DFT results

- aniline adsorbed on Ge(100)-(2×1), with one OH and one H on each dimer, and every OH on the same side of the row, intact molecule, surface coverage 0.78 nm^-2: r²SCAN+rVV10 deformation energy of the surface 0.07 eV, deformation energy of the adsorbate 0.02 eV, interaction energy of the deformed adsorbate and surface -0.88 eV, nonlocal dispersion term of the adsorption energy -0.27 eV